Calculated properties

formula & space group & case & functional & remark & result \\
\hline
(001)-oriented monoclinic GeN2Sr surface & P2_1/c & 10.5 Å slab & r2SCAN+SOC & doubtful: it includes the strain energy of another functional's geometry & surface energy 1.3 J/m2 \\
Pt3B2 & R-3c & (10-10) surface, 5.1 Å film & r²SCAN & doubtful & DOS within ~0.2 eV of EF 0.285 states/eV per atom \\
(11-20)-oriented trigonal CaCu2S2 surface & P-3m1 & 7.7 Å slab & r²SCAN & - & calculated VBM–CBM gap 1.6 eV \\
(001)-oriented monoclinic GdO3Sc surface & P2_1/m & 12.0 Å slab & HSE12s & - & CBM depth below vacuum 1.6 eV \\
(010)-oriented monoclinic BeHg4Te5 surface & Cm & 6.7 Å slab & GGA-PBEsol & - & valence band maximum below the vacuum level 5.0 eV \\
(11-20)-oriented trigonal IrMgO6Sr surface & P312 & 10.4 Å slab & HSE & - & valence band maximum below the vacuum level 6.5 eV \\
(0001)-oriented trigonal Ir2Pt surface & P-3m1 & 20.0 Å slab & r²SCAN & - & calculated VBM–CBM gap 0.0 eV \\
tetragonal C4OZr8 & P-4m2 & Zr_i^0 defect, 26-atom simulation cell & HSE12s & - & DOS within ~0.4 eV of EF 0.444 states/eV per atom \\
GeSi5N8 & I-4 & neutral N interstitial, 28-atom cell & r²SCAN & - & calculated E_gap (HOMO-LUMO) 0.909 eV \\
tetragonal CdHg2MgS4 & I-42m & Zn_Cd defect, 1 of 8 replaced & r2SCAN+D3(BJ)-ATM & - & calculated largest gap near EF 1.168 eV; calculated E_gap (HOMO-LUMO) 1.168 eV \\
Mg2HfPt3 & P-3m1 & - & r2SCAN+D3(BJ)-ATM & - & formation enthalpy -1.0 eV/atom \\
cubic Co7Ge6Hf4 & Im-3m & In_Hf defect, 1 of 8 replaced & HSE & - & DOS within ~0.4 eV of EF 0.405 states/eV per atom \\
(10-10)-oriented hexagonal MgNiSc surface & P-62m & 6.1 Å slab & HSE & - & calculated VBM–CBM gap 0.0 eV \\
(10-10)-oriented rhombohedral Ba2CuPPd6 surface & R-3m & 7.8 Å slab & PET-OMat-S (machine-learned potential) & - & surface energy 0.7 J/m2 \\
InAl2NP2 & Imm2 & (100) surface, 5.6 Å film & r²SCAN & - & CBM depth below vacuum 4.3 eV \\
tetragonal GeInPd5 & P4/mmm & Ag_Pd defect (12-fold site), 1 of 20 replaced & r2SCAN+SOC & - & DOS within ~0.4 eV of EF 0.276 states/eV per atom \\
Ti10PtSb5 & I422 & - & r2SCAN+D3(BJ)-ATM+SOC & - & DOS within ~0.4 eV of EF 0.829 states/eV per atom \\
tetragonal Ag3Cu2 & P4/mmm & Cd_Ag defect (next to 12 Ag), 1 of 24 replaced & MACE-MPA-0 (machine-learned potential) & - & energy of substitution -0.2 eV \\
cubic Al7Fe8Pt & Fd-3m & far configuration & EAM (force field) & doubtful: the cells may differ in a second way, such as a distortion that only some of them made, so their differences needn't come from the stated change & pairwise interaction energy ΔE_int (positive = repulsive) -0.004 eV \\
(11-20)-oriented rhombohedral CoNi3Pt surface & R3m & 6.4 Å slab & HSEsol & - & magnetization M 1.0 Bohr magnetons per atom \\
(110)-oriented tetragonal AgHfZr2 surface & P4/mmm & 11.1 Å slab & HSE12s & doubtful: it includes the strain energy of another functional's geometry & surface energy 1.7 J/m2 \\
orthorhombic AlCa2Sn3Zn4 & C222 & - & GGA-PBEsol & doubtful: it relaxed to a cell whose proportions differ from the given one's by over 8% & calculated VBM–CBM gap 0.0 eV \\
rhombohedral ordered Ge0.125Si0.875 & R-3m & Al_Si defect (next to 6 Si), 1 of 28 replaced & r²SCAN & - & unit-cell edge length a 4.908 Å; lattice parameter c 25.01 Å; avg. dopant–NN distance (6 neighbors) 2.554 Å; volumetric strain based on volume per atom 0.847 % \\
orthorhombic Al3Ca2 & Fdd2 & - & PET-MAD-S 1.6 (machine-learned potential) & - & average volume per atom 25 Å^3/atom \\
monoclinic Bi5SbSe2Te7 & Cm & - & HSE06+D3 & - & average volume per atom 33 Å^3/atom \\
orthorhombic CrO4W & Cmmm & Bi_W defect, 1 of 4 replaced & WC & not the ground state; doubtful: it includes the strain energy of another functional's geometry & energy of substitution 3.9 eV \\
(100)-oriented tetragonal BiHf2SbTi2 surface & I4mm & 7.9 Å slab & r²SCAN & - & mean nearest-neighbour distance 2.860 Å; slab thickness between the outermost nuclei 7.015 Å; minimum atomic pair distance r_min 2.676 Å \\
AgPd8 & - & slab model of the (100) surface, thickness ≈ 8 Å, indexed as {110} in the underlying cubic cell, Pt substituted for the outermost Pd & r²SCAN & - & DOS within ~0.2 eV of EF 1.809 states/eV per atom \\
monoclinic AlInPSb & P2_1/m & - & GGA-PBEsol & - & K0 46 GPa \\
CaCl2O4 & - & V_Ca^0 defect in a sheet, pure-element reservoirs, 28-atom supercell & GGA-PBEsol & - & ΔEf 8.1 eV \\
trigonal Al4In2P3Sb3 & P3m1 & - & GGA-PBEsol & - & calculated E_gap (HOMO-LUMO) 0.000 eV \\
monoclinic Mo2S6W & Cm & 2D sheet, 1 monolayer & rev-vdW-DF2 & - & valence band maximum below the vacuum level 6.1 eV \\